Computed values

Calculations on the (010) surface of ZrTiO4 [P21/m] (7.7 Å film) with AM05 (remark: doubtful: it includes the strain energy of another functional's geometry) yield a surface energy of 0.5 J/m².

Calculations on the (110) surface of Cd2V2O7 [C2/m] (16.6 Å film) with PBE yield a surface energy of 0.3 J/m².

Calculations on the (001) surface of CoB [Pnma] (7.8 Å film) with r²SCAN yield a surface energy of 3.3 J/m².

Calculations on a corundum-type titanium(III) oxide(0001) slab [R-3c, #167] (6.9 Å thick layer) with MACE-MPA-0 (machine-learned potential) yield a surface energy of 1.2 J/m².

Calculations on an ordered Ta0.5Nb0.5P(010) slab [Imm2, #44] (5.0 Å thick layer) with PBE yield a surface energy of 2.7 J/m².

Calculations on a dicobalt carbide(100) slab [Pnnm, #58] (4.3 Å thick layer) with r²SCAN (remark: doubtful: it includes the strain energy of another functional's geometry) yield a surface energy of 2.3 J/m².

In experiments on Pd (fcc, Fm-3m), the mean surface energy is 2.1 J/m². With PBE, we obtain for a fcc palladium(001) slab (5.8 Å thick layer) a surface energy of 1.5 J/m².

With PBE, we obtain for the (010) surface of Ga3AlP2As2 [Cm] (7.9 Å film) (remark: doubtful: it includes the strain energy of another functional's geometry) a surface energy of 0.7 J/m².